{"compound": "BaAlSi5O2N7", "space_group": "P1", "method": "r²SCAN", "rms displacement at 298 K (Ba, a) [Å]": 0.110, "rms displacement at 298 K (Ba, b) [Å]": 0.108, "rms displacement at 298 K (Ba, c) [Å]": 0.118, "rms displacement at 298 K (Al, a) [Å]": 0.057, "rms displacement at 298 K (Al, b) [Å]": 0.062, "rms displacement at 298 K (Al, c) [Å]": 0.058}
{"compound": "MoYB4", "space_group": "Pbam", "system": "point defect Va_B, site 4h at 0.21 0.81 0.5", "method": "HSE", "transition level above valence band (+1/0) [eV]": 0.21, "transition level below conduction band (+1/0) [eV]": 0.31}
{"compound": "RhAuGa4", "space_group": "Imma", "system": "197Au Mössbauer spectrum", "method": "r²SCAN", "quadrupole splitting (Au) [mm/s]": -1.23, "field gradient Vzz (Au) [×10²¹ V/m²]": -11.6, "field gradient's asymmetry (Au)": 0.06}
{"compound": "Zr4Cu3Au", "space_group": "Pmm2", "method": "r²SCAN", "remark": "elastically unstable", "elastic constant (C55) [GPa]": -10.3}